Simulation summary

Al₅P₃As₂ (010) (No. 8) (5.9 Å thin film) was studied in HSE06, where its mean distance to the nearest neighbour equals 2.361 Å, its distance between the film's outermost nuclei equals 4.448 Å and its shortest distance between two atoms equals 2.317 Å. Within r²SCAN, the (100) surface of ScIn4N5 (I4/m) (7.3 Å film) is found to have a mean distance to the nearest neighbour of 2.175 Å, a distance between the film's outermost nuclei of 7.583 Å and a shortest distance between two atoms of 2.100 Å. Within r²SCAN, YGa₃Al₂ (101̄0) (No. 164) (15.7 Å thin film) is found to have a mean distance to the nearest neighbour of 2.688 Å, a distance between the film's outermost nuclei of 14.51 Å and a shortest distance between two atoms of 2.507 Å. Within PBEsol, a (100) film of BaRh2GeP (about 8 Å thick, with Ir for the outermost Rh) is found to have a mean distance to the nearest neighbour of 2.510 Å, a height between the outermost atoms of 6.759 Å and a distance from a replaced site to the nearest atom of the rest of the film of 2.261 Å. Within r²SCAN, Ga₂PSb (112̄0) (No. 156) (8.1 Å thin film) is found to have a mean distance to the nearest neighbour of 2.432 Å, a distance between the film's outermost nuclei of 7.162 Å and a shortest distance between two atoms of 2.281 Å. Y₂PtIn (110) (No. 123) (10.0 Å thin film) was studied in r²SCAN, where its mean distance to the nearest neighbour equals 2.961 Å, its distance between the film's outermost nuclei equals 7.574 Å and its shortest distance between two atoms equals 2.798 Å. Within r²SCAN, MgTi₂Pt₂ (100) (No. 127) (3.8 Å thin film) is found to have a mean distance to the nearest neighbour of 2.492 Å, a distance between the film's outermost nuclei of 2.229 Å and a shortest distance between two atoms of 2.396 Å. Eu (112̄0) (No. 194) (11.4 Å thin film) was studied in PBEsol, where its mean distance to the nearest neighbour equals 3.697 Å, its distance between the film's outermost nuclei equals 9.773 Å and its shortest distance between two atoms equals 3.670 Å. Ti₂Pt₂GaSb (110) (No. 122) (4.3 Å thin film) was studied in r²SCAN, where its mean distance to the nearest neighbour equals 2.507 Å, its distance between the film's outermost nuclei equals 2.845 Å and its shortest distance between two atoms equals 2.444 Å. Within r²SCAN, CaRh₂Si₂ (100) (No. 139) (4.0 Å thin film) is found to have a mean distance to the nearest neighbour of 2.451 Å, a distance between the film's outermost nuclei of 2.038 Å and a shortest distance between two atoms of 2.313 Å. A 2D form of TaNbCSe₂ (No. 156) (1L) was studied in r2SCAN+D3(BJ), where its mean distance to the nearest neighbour equals 2.387 Å, its height between the outermost atoms equals 5.871 Å and its lattice constant a equals 3.321 Å. Cs₃K₂AuAs₂ (112̄0) (No. 166) (14.9 Å thin film) was studied in r²SCAN, where its mean distance to the nearest neighbour equals 3.092 Å, its distance between the film's outermost nuclei equals 12.78 Å and its shortest distance between two atoms equals 2.513 Å.